Computed values

AuGaTe₂ (R3̄m), at 4 gigapascals; PBE; density of states within about 0.2 eV of the Fermi level: 0.479 states/eV per atom; mean Fermi velocity: 8.704 10⁵ m/s